| compound | symmetry | method | magnetisation [T] | spin polarisation at Fermi level [%] |
|---|---|---|---|---|
| hexagonal Ti3SbTe3 | P6_3/m, hexagonal | r²SCAN+rVV10 | 0.061 | 0.0 |